1. CH4 (space group I-43m), at 1 GPa: HSE06+D3 (remark: doubtful: the pseudopotential, basis or grid may have caused an error) lowest optical-branch frequency at the BZ center (negative for an imaginary mode) 200.1 cm^-1